Computed values

With rev-vdW-DF2, we obtain for interstitial P in the Ru(10$\bar{1}$1) subsurface (1.5 P atoms/nm², most stable site 2.15 to 4.3 Å deep) (remark: this method missed its lab check on pure metals; metastable, as a structure with a displaced host atom lies over 1 eV lower) an incorporation energy of P with μ_P = E(PH$_{3}$) − 3/2 E(H$_{2}$) (gas-phase molecules, negative when exothermic) of 2.80 eV and an energy referenced to phosphorus adsorbed on the surface of 5.80 eV.
Calculations on subsurface interstitial Cl under the Al/Co-terminated CoAl(110) surface (1.5 Cl atoms/nm², most stable site 2.15 to 4.3 Å deep) with BEEF-vdW on rescaled rev-vdW-DF2 geometries (remark: the same calculation in rev-vdW-DF2 missed its lab check on pure metals; magnetic, but relaxed without spin) yield an energy of absorption per Cl atom from HCl gas, releasing ½ H$_{2}$ gas (negative for exothermic uptake) of 7.18 eV and an energy referenced to chlorine adsorbed on the surface of 8.50 eV.
Calculations on Si in a subsurface interstice of ferromagnetic Ni(100) (1.8 Si atoms/nm², most stable site 2.15 to 4.3 Å deep) with r²SCAN+rVV10 on rescaled rev-vdW-DF2 geometries (remark: the same calculation in rev-vdW-DF2 missed its lab check on pure metals; metastable, as a structure with a displaced host atom lies over 1 eV lower) yield an absorption energy (Si taken from solid Si, negative if exothermic) of 2.42 eV and an energy referenced to silicon adsorbed on the surface of 3.67 eV.
With r²SCAN+rVV10 on rescaled rev-vdW-DF2 geometries, we obtain for interstitial fluorine just below the scandium-terminated (010) surface of ScSi (axes c < a < b, 1.7 F atoms/nm², most stable site 2.15 to 4.3 Å deep) (remark: the same calculation in rev-vdW-DF2 missed its lab check on pure metals) an energy of absorption per F atom from HF gas, releasing ½ H$_{2}$ gas (negative for exothermic uptake) of -0.84 eV and an energy referenced to fluorine adsorbed on the surface of 1.61 eV.
With RPBE on rescaled rev-vdW-DF2 geometries, we obtain for sub-surface interstitial nitrogen below tetragonal MoSi$_{2}$(110) with Mo/Si termination (1.9 N atoms/nm², most stable site 2.15 to 4.3 Å deep) (remark: the same calculation in rev-vdW-DF2 missed its lab check on pure metals) an incorporation energy of N with μ_N = E(NH$_{3}$) − 3/2 E(H$_{2}$) (gas-phase molecules, negative when exothermic) of 3.83 eV and an energy referenced to nitrogen adsorbed on the surface of 3.86 eV.
Calculations on P at a subsurface interstitial site of the Co/Si-terminated CoSi$_{2}$(110) surface (1.2 P atoms/nm², most stable site 2.15 to 4.3 Å deep) with r²SCAN+rVV10 on rescaled rev-vdW-DF2 geometries (remark: the same calculation in rev-vdW-DF2 missed its lab check on pure metals) yield an incorporation energy of P with μ_P = E(PH$_{3}$) − 3/2 E(H$_{2}$) (gas-phase molecules, negative when exothermic) of 2.63 eV and an energy referenced to phosphorus adsorbed on the surface of 3.70 eV.
Calculations on interstitial fluorine just below the silicon-terminated (011) surface of PtSi (axes b < a < c, 1.3 F atoms/nm², most stable site up to 2.37 Å deep) with RPBE on rescaled rev-vdW-DF2 geometries (remark: the same calculation in rev-vdW-DF2 missed its lab check on pure metals) yield an energy of absorption per F atom from HF gas, releasing ½ H$_{2}$ gas (negative for exothermic uptake) of 1.69 eV and an energy referenced to fluorine adsorbed on the surface of 3.34 eV.
Calculations on subsurface interstitial B under the Ni/Si-terminated NiSi(010) surface (axes b < a < c, 1.7 B atoms/nm², most stable site 2.15 to 4.3 Å deep) with r²SCAN+rVV10 on rescaled rev-vdW-DF2 geometries (remark: the same calculation in rev-vdW-DF2 missed its lab check on pure metals) yield an incorporation energy of B with μ_B = E(BH$_{3}$) − 3/2 E(H$_{2}$) (gas-phase molecules, negative when exothermic) of 0.79 eV and an energy referenced to boron adsorbed on the surface of 1.26 eV.
With RPBE on rescaled rev-vdW-DF2 geometries, we obtain for subsurface interstitial S under the Si-terminated tetragonal WSi2(112) surface (1.2 S atoms/nm², most stable site up to 2.15 Å deep) (remark: the same calculation in rev-vdW-DF2 missed its lab check on pure metals; metastable, as a structure with a displaced host atom lies over 1 eV lower) a ΔE$_{abs}$ of S vs. gas-phase H$_{2}$S − H$_{2}$ (negative = exothermic) of 4.40 eV and an energy referenced to sulfur adsorbed on the surface of 5.32 eV.
Calculations on interstitial H in the W(110) subsurface (1.8 H atoms/nm², most stable site 2.15 to 4.3 Å deep) with BEEF-vdW on rescaled rev-vdW-DF2 geometries yield an absorption energy of H relative to ½ H$_{2}$(g) (negative = exothermic) of 1.12 eV.
With RPBE on rescaled rev-vdW-DF2 geometries, we obtain for C at a subsurface interstitial site of the Si/Ti-terminated TiSi(210) surface (axes b < c < a, 1.0 C atoms/nm², most stable site 2.15 to 4.3 Å deep) (remark: the same calculation in rev-vdW-DF2 missed its lab check on pure metals) an absorption energy E$_{abs}$ (C from gaseous CH$_{4}$ minus 2 H$_{2}$, negative values exothermic) of 2.73 eV and an energy referenced to carbon adsorbed on the surface of 0.15 eV.
With r²SCAN+rVV10 on rescaled rev-vdW-DF2 geometries, we obtain for interstitial oxygen just below the aluminum-terminated (100) surface of NiAl (1.5 O atoms/nm², most stable site up to 2.15 Å deep) (remark: the same calculation in rev-vdW-DF2 missed its lab check on pure metals; the clean slab may be magnetic) a ΔE$_{abs}$ of O vs. gas-phase H$_{2}$O − H$_{2}$ (negative = exothermic) of 1.01 eV.